First-principles data

Calculations on a neutral vacancy on the Ce sublattice (V_Ce) in Ce2ZrS6 (space group P-3m1) (36-atom cell, chemical potentials of the pure elements) with MACE-MPA-0 (machine-learned potential) yield a formation enthalpy of 7.7 eV.

With LAK, we obtain for neutral As on the Ni site (As_Ni) in niccolite (NiAs) (32-atom host supercell, Ni-rich regime) (remark: doubtful: it includes the strain energy of another functional's geometry) a formation enthalpy of 3.3 eV.

With SevenNet-0 (machine-learned potential), we obtain for neutral In on the Ti site (In_Ti) (site 1 of 2) in Ti4InAlN2 (space group P-6m2) (32-atom cell, chemical potentials of the pure elements) a formation enthalpy of 3.3 eV.

Calculations on a neutral La self-interstitial (La_i) in tetragonal LaOF (24-atom cell, chemical potentials of the pure elements) with DFT (PBEsol) yield a formation enthalpy of 4.6 eV.

Calculations on a neutral vacancy on the Se sublattice (V_Se) (2-fold site) in CsFeSe2 (space group Immm) (32-atom cell, chemical potentials of the pure elements) with DFT (LDA) (remark: doubtful: it includes the strain energy of another functional's geometry) yield a formation enthalpy of 2.3 eV.

Calculations on a neutral vacancy on the O sublattice (V_O) (site 2 of 4) in orthorhombic LaTaO4 (24-atom cell, chemical potentials of the pure elements) with SCAN (remark: doubtful: it includes the strain energy of another functional's geometry) yield a formation enthalpy of 6.8 eV.

Calculations on a neutral O vacancy (site 2 of 9) in La5YO9 (space group P3m1) (45-atom cell, from the pure elements) with DFT (PBE) yield a formation enthalpy of 6.4 eV.

Calculations on a neutral interstitial Li atom (Li_i) in GaAlN2 (space group P3m1) (36-atom cell, chemical potentials of the pure elements) with DFT (LDA) (remark: doubtful: it includes the strain energy of another functional's geometry) yield a formation enthalpy of 2.6 eV.

With MACE-MPA-0 (machine-learned potential), we obtain for a neutral vacancy on the O sublattice (V_O) (site 1 of 9) in LaYO3 (space group P1) (30-atom cell, chemical potentials of the pure elements) a formation enthalpy of 6.1 eV.

Calculations on a neutral Cu interstitial in SnSi7 (space group Cmm2) (24-atom cell, Sn-rich) with MS2 (remark: doubtful: it includes the strain energy of another functional's geometry) yield a formation enthalpy of 1.5 eV.

Calculations on a neutral vacancy on the Li sublattice (V_Li) (site 2 of 2) in Li2TaNbO6 (space group R3) (40-atom cell, chemical potentials of the pure elements) with DFT (PBE) (remark: doubtful: it includes the strain energy of another functional's geometry) yield a formation enthalpy of 5.1 eV.

Calculations on a neutral vacancy on the O sublattice (V_O) (next to 1 Mg and 3 Zn) in MgZn3O4 (space group Pmm2) (-1% biaxial (001) strain, 32-atom supercell, elemental reference states) with DFT (LDA) (remark: doubtful: it includes the strain energy of another functional's geometry) yield a formation enthalpy of 5.0 eV.

With DFT (PBE), we obtain for a neutral Si-on-Zr antisite in ZrSiO4 (space group I41/amd) (36-atom cell, from the pure elements) (remark: doubtful: it includes the strain energy of another functional's geometry) a formation enthalpy of 6.7 eV.

Calculations on neutral Te on the Se site (Te_Se) (site 1 of 4) in WMoSe2Te2 (space group P3m1) (48-atom cell, chemical potentials of the pure elements) with WC (remark: doubtful: it includes the strain energy of another functional's geometry) yield a formation enthalpy of 0.7 eV.

With DFT (PBE), we obtain for a neutral vacancy on the Sr sublattice (V_Sr) in tetragonal SrTiO3 (40-atom cell, chemical potentials of the pure elements) a formation enthalpy of 8.3 eV.

With DFT (LDA), we obtain for a neutral vacancy on the Ga sublattice (V_Ga) (6-fold site) in Mg2Ga3AlO8 (space group Imm2) (28-atom cell, chemical potentials of the pure elements) a formation enthalpy of 9.8 eV.

With PET-MAD-S 1.6+D3(BJ) (machine-learned potential), we obtain for a neutral vacancy on the S sublattice (V_S) in Al4TeSe2S (space group P3m1) (32-atom cell, chemical potentials of the pure elements) a formation enthalpy of 4.6 eV.

Calculations on a neutral Ba vacancy in Ba2TiSnO6 (space group Amm2) (30-atom cell, from the pure elements) with DFT (PBE) (remark: doubtful: it includes the strain energy of another functional's geometry) yield a formation enthalpy of 8.5 eV.

Calculations on a neutral In self-interstitial (In_i) in Cd2InGa3O8 (space group R-3m) (28-atom cell, chemical potentials of the pure elements) with PBE+D3(BJ) (remark: doubtful: it includes the strain energy of another functional's geometry) yield a formation enthalpy of 4.7 eV.

Calculations on a neutral vacancy on the Ba sublattice (V_Ba) in BaSrSi4 (space group P2/m) (24-atom cell, chemical potentials of the pure elements) with DFT (PBE) (remark: doubtful: it includes the strain energy of another functional's geometry) yield a formation enthalpy of 2.6 eV.

With DFT (PBE), we obtain for neutral C on the N site (C_N) in Zr3CN (space group R-3) (30-atom cell, chemical potentials of the pure elements) (remark: doubtful: it includes the strain energy of another functional's geometry) a formation enthalpy of 1.9 eV.

Calculations on neutral Ge on the Sn site (Ge_Sn) in SnSi3C2Ge2 (space group P3m1) (32-atom cell, chemical potentials of the pure elements) with DFT (PBEsol) yield a formation enthalpy of -0.1 eV.

Calculations on a neutral interstitial Li atom (Li_i) in trigonal Se (27-atom cell, chemical potentials of the pure elements) with PBE+D3 (remark: doubtful: it includes the strain energy of another functional's geometry) yield a formation enthalpy of -0.7 eV.

With DFT (PBE), we obtain for a neutral vacancy on the S sublattice (V_S) in TaPtS2Se2 (space group P-3m1) (24-atom cell, chemical potentials of the pure elements) (remark: doubtful: it includes the strain energy of another functional's geometry) a formation enthalpy of 1.8 eV.